crystal	system	functional	remark	result
benzene adsorbed on α-cristobalite SiO2(101) with 2.4 OSiMe3 and 2.4 OH per nm²	coverage 0.61 per nm², intact	r²SCAN+rVV10	one of several forms of this termination	q_ads (Bader, net) 0.01 e; adsorption-induced change in vacuum level, ΔE_vac 0.01 eV
breaking of the Si-Ge bond in a cluster model of SiGe, SiH2F-GeH3, on reaction with F⁻ in the aqueous phase	extra explicit waters: 3, etchant: 1 M, mechanism: associative	LC-ωPBE-D3(BJ)/SMD//B3LYP-D4	this method missed its lab check; no saddle was found, so a constrained structure stands in for it; in ωB97M-V/SMD it lies below a neighboring minimum, so is no barrier from that side	Gibbs free energy of the first transition state (Si-F bond formation) relative to the separated reactants at 25 °C 30.7 kJ mol⁻¹
monolayer WS2 with an adsorbed Ru_3 cluster	minimum-energy configuration found, non-reacted with the surface	r²SCAN+rVV10	this method missed its lab check	−E_form per atom of the adsorbed cluster, relative to isolated adatoms (positive = stable) 0.81 eV; energy per atom relative to the bulk metal 3.34 eV; binding energy per atom relative to free atoms (positive = bound) 3.33 eV
amorphous Ga-Zn oxide (Ga:Zn = 5:1)	O atom (bonded to 2 Ga and 1 Zn; 3.95 Å from the defect) at interstitial H (charge +1; as a hydroxyl; nearest metals Ga at 2.5 Å, Ga at 2.5 Å, Zn at 2.5 Å, Zn at 2.5 Å and Ga at 2.6 Å)	HSE06 on r²SCAN geometries	such values missed their lab check; a learned potential made the glass; includes a lasting rearrangement of the glass	electric quadrupole coupling constant C_Q of the O-17 nucleus 5.57 MHz